Simulation summary

DFT-r2SCAN gives NaNO2 in Imm2 a gap slope with pressure of -37.3 meV/GPa, a calculated gap slope with log volume of 1.07 eV, a calculated least direct gap slope with log volume of 1.00 eV and a hydrostatic bulk modulus of 28.6 GPa. When NaNO2 (Imm2) is measured, the bulk modulus is 21.9 GPa (single crystal, diamond-anvil single-crystal XRD).
DFT-r2SCAN gives rhombohedral Ca2YSbO6 in R-3, rhombohedral a gap slope with pressure of 64.6 meV/GPa, a calculated gap slope with log volume of -9.08 eV, a calculated least direct gap slope with log volume of -8.43 eV and a hydrostatic bulk modulus of 141 GPa.